clean Ru(0001) surface, reaction Si(nPr)Cl3 → SiC3H7* + Cl* + Cl* + Cl* (Si(nPr)Cl3 = trichloro(propyl)silane), lateral cell area: 1.01 nm² by rev-vdW-DF2//r2SCAN+rVV10 (remark: not checked against measurements) → ΔE_rxn (separated reactants → adsorbed products, surface annealed) -4.14 eV
rock salt GaN with Ca on 16.7% of the cation sites and Hf on 16.7% of the cation sites, stress-free, one quasi-random Ga32Ca8Hf8N48 cell by r2SCAN+rVV10 → ECN of N 3.9, mean N bond length 2.062 Å
a-SiO2 (4.1 OH/nm²), etch step (*O)2Si(OH)2 + H2O(g) + H2O(g) → (*O)Si(OH)3 + *OH + H2O(g) (H2O breaking the Si-O back bond, with a second H2O as the proton's relay; once the site has reacted with 1 H2O), four-coordinate Si site, Si-O = 1.62/1.63/1.63/1.64 Å in the initial state, 1.63 Å bond dissociates, 1.45 nm² periodic cell by rev-vdW-DF2//r2SCAN+rVV10 (remark: not checked against measurements; one patch of a glass that a learned potential made; one site of one small amorphous model; the surface is metastable, as it has a lower form) → energy of co-adsorption of both molecules prior to reaction (exothermic negative) -1.34 eV, reaction energy from separated reactants to separated products -0.39 eV, energy of the separated products relative to the separated reactants for the best site found -0.55 eV, reaction energy from separated reactants to adsorbed products -0.93 eV, E_des of the gaseous product 0.54 eV
GaAs:Se (F-43m, [Se] = 1.4×10²¹ cm⁻³, 6.25% of the As sublattice), periodically doped with neutral impurities, r2SCAN cell parameters from before doping, excluding SOC by LAK on r2SCAN geometries (remark: not checked against measurements) → band velocity at the Fermi surface normalized to the undoped band's (corrected for the dopant array's band folding) 0.97, band-unfolding weight on the Fermi surface 91 %, Se contribution to the band at the Fermi level 5.2 %, fraction of the band on the replaced host atom prior to doping, at the Fermi surface 2.4 %
gaseous CH3OH, 10 Pa in 100 Pa of N2 by unimolecular rate theory on PBE0-D3(BJ) (remark: the same calculation in ωB97M-V missed its lab check on main-group rates) → log10 of an upper bound on the summed rates of all one-step unimolecular decomposition channels in s⁻¹ at 100 °C -37.1, log10 of an upper bound on the summed rates of all one-step unimolecular decomposition channels in s⁻¹ at 200 °C -26.3, log10 of an upper bound on the summed rates of all one-step unimolecular decomposition channels in s⁻¹ at 300 °C -19.3, log10 of an upper bound on the summed rates of all one-step unimolecular decomposition channels in s⁻¹ at 400 °C -14.4
H2O/2OH defect from one additional water molecule in amorphous In-Ga-Zn-O (cation composition 1:4:1), at a site beside a void where it rests at charge 0 as two hydroxyls, with O bonded to Ga at 1.97 Å, In at 2.19 Å, and O bonded to Ga at 1.97 Å, Ga at 2.04 Å, Zn at 2.44 Å, Fermi level at the conduction band minimum, against water vapour by HISS (remark: a learned potential made the glass; not checked against measurements, and a related check on crystals missed; without dispersion; one site in one model; includes a lasting rearrangement of the glass) → charged-state formation energy (q = 0) -0.57 eV
amorphous Ta2O5 with 4.7 OH per nm², reaction O-H* + Hf(NMe2)4 → O-Hf(NMe2)3* + HNMe2 (Hf(NMe2)4 = tetrakis(dimethylamido)hafnium) at a full inhibitor layer of butanethiol (bound by BuSH + OH* → C4H9S* + H2O; 3.1 per nm²), less one molecule per cell,, 1.27 nm² cell, gas at 10 Pa by transition-state theory on optB88-vdW//r2SCAN+rVV10 (remark: not checked against measurements; an upper limit; one patch of a glass that a learned potential made; other bonds change too; the slab has a lower form; with estimated vibrations) → Arrhenius activation energy for product desorption into the gas phase at 250 °C 1.66 eV, decadic logarithm of the rate constant for release of the gaseous product from the surface in s⁻¹ at 250 °C 2.3
Mo(110) (clean) vs. a-SiO2 (4.1 OH nm⁻²), initial uptake of bis(diethylamino)silane after the inhibitor aniline (100 Pa; a layer with a one-molecule gap in each cell wherever it stays), under 10 Pa of precursor by transition-state theory on rev-vdW-DF2//r2SCAN+rVV10 (no better than guessing on published processes) (remark: this method missed its lab check on sticking probabilities; first steps on ideal surfaces, not a film's selectivity; one patch of a glass that a learned potential made; the reference surface relaxed to a lower form; the slab has a lower form; this approach missed its lab check on selectivity; uptake on Mo(110) may be too high) → lg of the substrate-to-substrate uptake rate ratio, Mo(110) divided by SiO2, T = 150 °C 0.4, lg of the substrate-to-substrate uptake rate ratio, Mo(110) divided by SiO2, T = 250 °C 1.7, lg of the substrate-to-substrate uptake rate ratio, Mo(110) divided by SiO2, T = 350 °C 2.7
metathesis reaction In(CH3)3 + AlI3 → In(CH3)2I + Al(CH3)I2 in the gas phase by ωB97X-D3(BJ) → newly formed In–I bond distance in product 1 2.66 Å, first-product Mayer bond order for the newly created In–I bond 0.98, Hirshfeld partial charge on the In atom of the first product 0.56 e, r(Al–C) for the bond formed in the second product 1.93 Å, MBO of the newly formed Al–C bond in product 2 1.14, Hirshfeld charge on Al in the second product 0.44 e
low-density amorphous InGaZnO4 (5.53 g/cm³) with one O atom replaced by Cl, averaged across sites, EF at the CBM, relative to half the Cl2 and half the O2 energies by HISS (remark: a learned potential made the glass; not checked against measurements) → charged-state formation energy (q = +1) 2.03 eV
SiH3N(CH3)2 adsorbed on Si-terminated TaSi2(10-12) by RPBE//rev-vdW-DF2 (remark: the same calculation in rev-vdW-DF2 missed its lab check; some starts fell apart, so it may be short-lived) → adsorption energy ΔE_ads (exothermic negative) -0.51 eV, formation energy relative to CH4(g), NH3(g), SiH4(g) and H2(g) 1.62 eV
gaseous C2H3F, name: fluoroethylene by binary-encounter-Bethe (BEB) theory on Hartree-Fock orbitals with an ωB97M-V threshold (remark: not checked against measurements) → σ_ion (total, electron impact, 12 eV) 0.179 Å², σ_ion (total, electron impact, 15 eV) 0.514 Å², σ_ion (total, electron impact, 20 eV) 1.32 Å², σ_ion (total, electron impact, 30 eV) 3.00 Å², σ_ion (total, electron impact, 50 eV) 4.69 Å², σ_ion (total, electron impact, 70 eV) 5.24 Å²
gas-phase electron-impact dissociative ionization e + IrO2Cl2 → IrOCl2⁺ + O + 2e by CCSD(T)//ωB97X-D3(BJ) (remark: not checked against measurements; some of this molecule's thresholds have a large triples correction) → thermodynamic threshold energy at 0 K 12.77 eV
H-covered Si(001)-2×1, band of the rock of SiH2 bonded to two Si (the lower in wavenumber of 2 such; one mode per cell) at the reacting site before the step H* + H* → H2(g) (with one atom from each of two neighbouring top atoms that aren't dimerised (SiH-H and SiH-H); each site atom also has an outer H), 2.4 nm² cell by rev-vdW-DF2 (remark: less sure, as it couples to atoms that were held) → ω_harm 368 cm-1
Si on C's site near the interface of SiO2 on 4H-SiC(11-20), 2.0 Å into the 4H-SiC from interface 2, at a site bonded to 4 Si by HISS (remark: one site in one model; includes a wider rearrangement of the stack; not converged with the cell's size; its depth differs with its charge; the same calculation in HSE06 missed its lab check) → thermodynamic charge-state transition energy (+2/0) measured from the valence band top of 4H-SiC 1.26 eV
amorphous InGaZnO_x (In/Ga/Zn molar ratio 10/1/1), O atom (bonded to 4 In; 3.25 Å from the defect) at an O vacancy holding one H (charge -1; as H on metal; the missing O was bonded to 4 In; nearest metals In at 1.7 Å, In at 1.9 Å, In at 2.2 Å, In at 3.1 Å and In at 3.7 Å) by r2SCAN (remark: not checked against measurements; a learned potential made the glass; it may ionize in a larger cell; metals trap two of the electrons, and in HSE06 such forms are almost never as stable as charge +1; without the cell's charged background, about 0.2 eV higher per unit of positive charge; with the core hole its sign may differ) → O 1s BE shift (initial state only) vs. mean O BE of the defect-free film -0.05 eV, initial-state O 1s core-level binding energy shift relative to the same atom in the defect-free structure 0.00 eV